Compound & Space group & Functional & Result \\
\hline
W3Sn & Pm-3n & r2SCAN meta-GGA & density 16.61 g/cm³; mean distance to the nearest neighbour 2.634 Å; lattice constant a 5.117 Å; mean distance from the W site to its 14 nearest neighbours 2.974 Å \\
Ti6CoPd & I4/mmm & r2SCAN meta-GGA & density 6.030 g/cm³; mean distance to the nearest neighbour 2.690 Å; lattice constant a 4.313 Å; lattice constant c 13.40 Å; mean distance from the Pd site to its 8 nearest neighbours 2.655 Å \\